formula  symmetry  case  theory  remark  result
an isolated pair of neutral N and Fe atoms  -  lowest electronic state found, relative to the separate atoms  scalar-relativistic CCSD(T)  not checked against measurements  interaction energy (0.4 Å apart) 747.4 eV; interaction energy (0.45 Å apart) 539.0 eV; interaction energy (0.5 Å apart) 386.8 eV; interaction energy (0.6 Å apart) 196.0 eV; interaction energy (0.7 Å apart) 101.4 eV; interaction energy (0.8 Å apart) 53.93 eV
aqueous half-reaction [FeCl3(H2O)3] + e⁻ ⇌ [FeCl3(H2O)2]⁻ + H2O  -  -  ωB97M-V/C-PCM//B3LYP-D4 with no outer waters and a literature proton hydration energy  the same calculation in ωB97M-V/SMD missed its lab check  standard reduction potential vs SHE 1.20 V
beta-Ga2O3  C2/m  As on Ga's site, octahedral Ga site, neutral, 1e20 defects/cm³  HSE06 (partly with r2SCAN force constants) + T-matrix and Boltzmann transport  the same calculation in r2SCAN missed its lab check  mean phonon-defect scattering rate (1.5 THz) 0.86 ns⁻¹; mean phonon-defect scattering rate (2 THz) 4.3 ns⁻¹; mean phonon-defect scattering rate (3 THz) 42 ns⁻¹; mean phonon-defect scattering rate (4 THz) 61 ns⁻¹; mean phonon-defect scattering rate (6 THz) 57 ns⁻¹
Ru (0001), bare  -  inhibitor layer of CF3COOH (bound by CF3COOH → C2O2F3* + ½ H2), surface cell area 1.57 nm²  rev-vdW-DF2//r2SCAN+rVV10  r2SCAN+rVV10 missed its lab check on layers' densities and losses  reaction energy per added molecule (from 0 to 0.6 per nm²) -1.36 eV; reaction energy per added molecule (from 0.6 to 1.3 per nm²) -1.47 eV; reaction energy per added molecule (from 1.3 to 1.9 per nm²) -1.61 eV; reaction energy per added molecule (from 1.9 to 2.5 per nm²) -1.53 eV; reaction energy per added molecule (from 2.5 to 3.8 per nm²) -1.56 eV; reaction energy per added molecule (from 3.8 to 4.4 per nm²) -1.57 eV
HfZrO4  P-1  Y on Zr's site, an ordered alloy  HSE06 hybrid DFT  the host's gap may be too narrow; not checked against measurements  transition level above valence band (+1/-1) 0.88 eV; transition level below conduction band (+1/-1) 4.57 eV
HF attack on Si(OH)3-OH in water with cleavage of the Si-O bond  -  no further explicit waters, etchant at 1 mol/L, an alternative to the lowest path found, associative path  DLPNO-CCSD(T)/CBS//B3LYP-D4 plus ωB97M-V/SMD solvation  this method missed its lab check  Gibbs energy barrier at 25 °C (largest rise from the reactants or any minimum reached first) 106.6 kJ/mol
molybdenum (100) surface (bcc) with one chemisorbed or physisorbed carbon atom per cell  -  lateral cell area of 159 Å²  PBEsol + Boltzmann transport  the same calculation in r2SCAN missed its lab check; the bare face reconstructs in this cell  diffuseness 1 - p of electron scattering (share of drift momentum lost, 0 if specular) 0.718; added resistivity times thickness per surface of a thick film 8.79 μΩ cm nm; diffuse-scattering cross-section per defect 15.0 Å²; rise in resistivity times thickness over the clean surface's, scaled to one defect per nm² 1.84 μΩ cm nm
β-Si3N4(0001) with 6.0 OH and 6.0 NH per nm²  -  bis(ethylcyclopentadienyl)ruthenium adsorbed on a full inhibitor layer of bis(dimethylamino)dimethylsilane (bound by SiMe2(NMe2)2 + H* → SiC4H12N* + C2H7N; 2.0 per nm²), less one molecule per cell,, 1.50 nm² cell, gas at 10 Pa  transition-state theory on optB88-vdW//r2SCAN+rVV10  not checked against measurements; the slab has a lower form; with estimated vibrations  log10 of the equilibrium fractional coverage by the intact molecule, ignoring reactions (250 °C) -1.5
SiMe3(NMe2) adsorbed on bare cubic TaN(100), distorted  -  coverage 0.65 per nm², reacted: split into SiC3H9 (on N) and C2H6N (on Ta), 1 Si-N bond opened  vdW-DF2  the same calculation in r2SCAN+rVV10 missed its lab check; the thin slab distorts; the surface is metastable, as it has a lower form; other products may be lower  reactive adsorption energy from the gas (negative if exothermic) -1.01 eV
amorphous In-Ga-Zn oxide (In:Ga:Zn = 1:4:1)  -  Ga atom (neighbours O at 1.85, 1.85, 1.88 and 1.88 Å; nearest metal Ga at 3.02 Å; 2.41 Å from the defect) at an O vacancy holding two H (charge +1; as two H on metals; the missing O was bonded to 3 Ga and 1 Zn; nearest metals Ga at 1.8 Å, Ga at 2.0 Å, Ga at 2.4 Å, Zn at 2.5 Å and Ga at 3.5 Å)  r2SCAN meta-GGA  a learned potential made the glass; the structure isn't a minimum in HSE06; this form is never the stable one in HSE06  net s spin on the atom (in its PAW sphere) -0.001 electrons; net p spin on the atom (in its PAW sphere) -0.002 electrons; net d spin on the atom (in its PAW sphere) 0.000 electrons
rearranged form of amorphous SiO2 with F  -  one impact of a neutral 5 eV H atom, normally incident, aimed 0.56 Å from F at depth 1.4 Å and 0.92 Å from Si at depth 2.3 Å, substrate temperature 0 K, depths relative to the highest substrate atom, negative above it  r2SCAN molecular dynamics  one trajectory, not a mean; a learned potential made the glass  gain in potential energy (at 13 fs) 0.65 eV; gain in potential energy (at 15.3 fs) 0.30 eV; gain in potential energy (at 22 fs) 0.40 eV; gain in potential energy (at 29.2 fs) 1.05 eV; gain in potential energy (at 37.5 fs) 3.64 eV; gain in potential energy (at 46.2 fs) 0.51 eV
EI fragmentation FSO3H + e⁻ → [OH]⁺ + SO2F + 2e⁻ (gas phase)  -  parent molecule: fluorosulfonic acid  r2SCAN-D4//ωB97X-D3(BJ)  not checked against measurements  thermochemical threshold energy at 0 K 16.65 eV